1. Cu₂ScGaO₄ (space group P-3m1, no. 164), n-type conduction: HSE06 with spin–orbit coupling Seebeck coefficient at 900 K and a carrier concentration of 1e+18 cm⁻³ -548 μV/K, Seebeck coefficient at 900 K and a carrier concentration of 1e+19 cm⁻³ -351 μV/K, Seebeck coefficient at 900 K and a carrier concentration of 1e+20 cm⁻³ -166 μV/K
2. Rb₃PdH₅ (space group P4/mbm, no. 127), holes: HSE06 with spin–orbit coupling Seebeck coefficient at 900 K and a carrier concentration of 1e+18 cm⁻³ 654 μV/K, Seebeck coefficient at 900 K and a carrier concentration of 1e+19 cm⁻³ 456 μV/K, Seebeck coefficient at 900 K and a carrier concentration of 1e+20 cm⁻³ 263 μV/K, Seebeck coefficient at 900 K and a carrier concentration of 1e+21 cm⁻³ 108 μV/K